{"formula": "tetragonal LaAuSb2", "sg": "P4/nmm, no. 129", "case": "r2SCAN structure", "xc": "r²SCAN + Boltzmann transport with a constant relaxation time", "remark": "this method missed its lab check on Hall coefficients for a constant mean free path; without dispersion, so weakly bound layers or chains may lie too far apart; the mean Hall coefficient's sign depends on the scattering that is assumed; so anisotropic that a polycrystal's value can lie far from the mean", "low-field ordinary Hall constant at 295 K for a field applied along the a direction (positive if hole-like) [×10⁻¹⁰ m³/C]": -12.4, "ordinary weak-field Hall coefficient at 295 K with the field along the c axis (negative for electron-like carriers) [×10⁻¹⁰ m³/C]": 0.922, "ordinary R_H at 295 K (low-field limit, directional average, negative if electron-like) [×10⁻¹⁰ m³/C]": -7.99}
{"formula": "Ca7Ni4Sn13", "sg": "P4/m", "case": "r2SCAN structure", "xc": "LAK + Boltzmann transport with a constant relaxation time", "remark": "the same calculation in r2SCAN missed its lab check on Hall coefficients for a constant mean free path; so anisotropic that a polycrystal's value can lie far from the mean", "low-field ordinary Hall constant at 295 K for a field applied along the a direction (positive if hole-like) [×10⁻¹⁰ m³/C]": 5.14, "ordinary weak-field Hall coefficient at 295 K with the field along the c axis (negative for electron-like carriers) [×10⁻¹⁰ m³/C]": 20.9, "ordinary R_H at 295 K (low-field limit, directional average, negative if electron-like) [×10⁻¹⁰ m³/C]": 10.4}
{"formula": "ZrRuAs", "sg": "P-62m", "case": "r2SCAN structure", "xc": "HSE06 + Boltzmann transport with a constant mean free path", "remark": "the same calculation in r2SCAN missed its lab check; so anisotropic that a polycrystal's value can lie far from the mean", "low-field ordinary Hall constant at 295 K for a field applied along the a direction (positive if hole-like) [×10⁻¹⁰ m³/C]": 1.40, "ordinary weak-field Hall coefficient at 295 K with the field along the c axis (negative for electron-like carriers) [×10⁻¹⁰ m³/C]": 15.3, "ordinary R_H at 295 K (low-field limit, directional average, negative if electron-like) [×10⁻¹⁰ m³/C]": 6.03}
{"formula": "trigonal SrAl2Ge2", "sg": "P-3m1, no. 164", "case": "r2SCAN structure", "xc": "r²SCAN + Boltzmann transport with a constant mean free path", "remark": "this method missed its lab check; its Fermi surface is small, so slight doping could change this greatly; it has a gap, or nearly one, in some functional, so may be no metal; the mean Hall coefficient's sign depends on the scattering that is assumed; the bands' parts of the mean Hall coefficient nearly cancel, so unequal scattering could change even its sign; so anisotropic that a polycrystal's value can lie far from the mean", "low-field ordinary Hall constant at 295 K for a field applied along the a direction (positive if hole-like) [×10⁻¹⁰ m³/C]": -71.1, "ordinary weak-field Hall coefficient at 295 K with the field along the c axis (negative for electron-like carriers) [×10⁻¹⁰ m³/C]": -49.7, "ordinary R_H at 295 K (low-field limit, directional average, negative if electron-like) [×10⁻¹⁰ m³/C]": -64.0}